reaction Ru(PhEt)(chd)* → Ru(PhEt)* + chd* on Ru(10-15) precovered with 5.9 NH per nm², 1.69 nm² cell, PhEt: ethylbenzene, chd: 1,3-cyclohexadiene by r²SCAN+rVV10//rev-vdW-DF2 (remark: the same calculation in rev-vdW-DF2 missed its lab check on clean surfaces' barriers; a bond is so stretched that an adsorbate may be little more than its pieces; the layer rearranges into a higher form than its reference, and a lower one may exist; an adsorbate's ring lies on the surface, and has nearly left its metal; it may split as it lands; the search may have missed a lower arrangement of the layer; no saddle, as the path falls straight to the products) → energy of the highest point on the proposed path relative to the adsorbed reactant 0.03 eV
dissociation of Al(CH3)2Cl* into Al(CH3)Cl* and CH3* on the Al-terminated RuAl(100) slab precovered by CO at 11.2 per nm², simulation cell of 1.07 nm² in the surface plane by rev-vdW-DF2 (remark: this method missed its lab check on clean surfaces' barriers; the layer rearranges into a higher form than its reference, and a lower one may exist; the barrier may be far too high, as the top wasn't joined to the reactant; no saddle, as the path falls straight to the products) → energy of the highest point on the proposed path relative to the adsorbed reactant 3.30 eV, barrier along the proposed path, relative to the gas-phase reactant 2.99 eV